{"compound": "Pb₂TeSe", "system": "two-dimensional (2D) nanosheet", "method": "rev-vdW-DF2", "remark": "doubtful: the cell and its end members may not have kept one structure", "E_mix (reference: PbSe and PbTe sheets of the same type) [meV atom⁻¹]": 20.85}